DFT results

formula, space group, system, theory, remark, work function [eV], experiment
Au2Cu, Pnma, "(010) surface, 8.0 Å film", vdW-DF3-opt1, -, 5.1, -
SnInSr2(100) surface, "P2_1/m, monoclinic", thickness t = 18.7 Å, PBEsol, -, 3.1, -
WFe2Al, P4/mmm, "(110) surface, 12.1 Å film", HSE06, -, 4.8, -
BeZnSn2As4, I-42m, "(100) surface, 11.5 Å film", PBEsol, -, 4.4, -
Sc4ZrNi5, P4/mmm, "(101) surface, 9.2 Å film", HSE12s, -, 3.7, -
TaNbWSi6, Fmm2, "(100) surface, 4.6 Å film", r²SCAN, -, 4.3, -
Sc2MgN(10-10) surface, "P6_3/mmc, hexagonal", thickness t = 13.9 Å, r²SCAN, -, 3.2, -
Sn5NiY3(10-10) surface, "P-62m, hexagonal", thickness t = 6.6 Å, SG4, -, 3.1, -
RuP3(001) surface, "P-1, triclinic", thickness t = 10.9 Å, PBEsol, -, 5.1, -
Co4Ir(101) surface, "I4/m, tetragonal", thickness t = 8.9 Å, PBEsol, -, 4.6, -
BiGaPt2Hf2(110) surface, "I-42d, tetragonal", thickness t = 8.9 Å, MS1, -, 4.1, -
In3Pt2La3(10-10) surface, "P-62m, hexagonal", thickness t = 20.2 Å, optPBE-vdW, -, 3.2, -
Cs2AgFeCl6, Fm-3m, "(110) surface, 14.3 Å film", PBEsol, not the ground state, 5.6, -
Ti2V2Ir, I4/mmm, "(110) surface, 8.6 Å film", r²SCAN, -, 4.5, -
AgSrO2(110) surface, "C2/m, monoclinic", thickness t = 20.0 Å, TASK, -, 5.0, -
ZnPt5Mn2, -, "(100) surface slab, ≈8-Å-thick layer, film plane {110} in the underlying cubic frame, outermost Mn exchanged for Cr", PBEsol, -, 4.7, -
HfPdIn, P-62m, "(10-10) surface, 13.1 Å film", r2SCAN+SOC, -, 4.3, -
Zn6AuPt2(010) surface, "C2/m, monoclinic", thickness t = 7.6 Å, r2SCAN+SOC, -, 4.5, -
SnAgBa(100) surface, "P4/nmm, tetragonal", thickness t = 7.3 Å, BEEF-vdW, -, 3.1, -
Cu2RhMg3, -, "(110) surface slab, about 9 Å thick, with silver in place of the outermost magnesium", PBEsol, -, 4.7, -
Au6CuAl2, Fmmm, "(001) surface, 12.4 Å film", PBEsol, -, 4.9, -
ZnCoRhTi(110) surface, "F-43m, cubic", thickness t = 8.3 Å, r2SCAN+rVV10, -, 4.6, -
SnLa(001) surface, "Cmcm, orthorhombic", thickness t = 13.2 Å, r²SCAN, -, 3.1, -
Cd4SSe3(010) surface, "C2/m, monoclinic", thickness t = 9.8 Å, PBEsol, -, 5.0, -
SrNi4Ga2, I4/mcm, "(101) surface, 7.9 Å film", r2SCAN+rVV10, -, 3.5, -
MgPtSn, P-62m, "(10-10) surface, 17.2 Å film", r²SCAN, -, 4.5, -
Ga3NiMg2, -, "(010) surface slab, thickness t ≈ 8 Å (ordered-cell indices)", PBEsol, -, 3.9, -
InPtSr, -, "(001) surface slab, ~14 Å thick, indexed on the ordered crystal's axes, outermost Pt replaced by Au", r²SCAN, -, 3.6, -
Sc2Ni3Si, P63/mmc, "(10-10) surface, 12.8 Å film", HSE12, -, 3.6, -
Mn (manganese metal), "Pm-3n, cubic", "(111)-oriented surface, thickness t = 6.6 Å", PBEsol, doubtful, 3.8, Mn (I-43m): work function = 3.76 eV (photoelectric)
D03 WTa3(110) surface, -, thickness t = 6.9 Å, HSE12, -, 5.0, -
TaSiP(100) surface, "P4/nmm, tetragonal", thickness t = 5.1 Å, mBEEF, -, 4.9, -